Calculated properties

Within r2SCAN+rVV10, the band of the Si-H stretch of SiH2 bonded to two O (the higher in wavenumber of 2 such; one mode per cell) at the reacting site after the step O-H* + O-SiH2(NEt2)* → (O)2SiH2* + HNEt2 (earlier: SiH2(NEt2)2 binds at O-H and loses NEt2 as HNEt2) on amorphous InGaZnO4 surface model (OH coverage = 6.9 nm⁻²) (computational cell 1.2 nm² in area) (remark: one small patch, and a learned potential made the glass; the product may have lower forms) is found to have a mean length of the bonds involved in the stretch of 1.483 Å and a longitudinal Cartesian force constant between the bonded atoms of 16.4 eV/Å².